ordered In₁.₅Al₀.₅S₃ (#146) by an optimally tuned hybrid (PBE-based, with a spin-orbit correction) -> computed direct–fundamental bandgap difference (optimally tuned hybrid functional) 0.18 eV